| Formula | Symmetry | System | Theory | Density of states within about 0.4 eV of the Fermi level [states/eV per atom] |
|---|---|---|---|---|
| Ta3TiC2Sn2 | P3m1 | neutral Ta interstitial, 32-atom cell | HSE06 hybrid DFT | 0.380 |
| rhombohedral intermetallic Ti2Mo5 | R-3m | lead replacing molybdenum (site 2 of 3), on 1 of 20 sublattice sites | HSE06 hybrid DFT | 0.636 |